{"compound": "perovskite compound LaYO3", "system": "SG Pnma, σij = 0, pseudocubic a ≤ b ≤ c", "method": "r²SCAN+rVV10", "remark": "not checked against measurements", "average cation–anion–cation bond angle between linked octahedra [°]": 139.2, "largest absolute difference between a cell angle and 90° [°]": 2.0}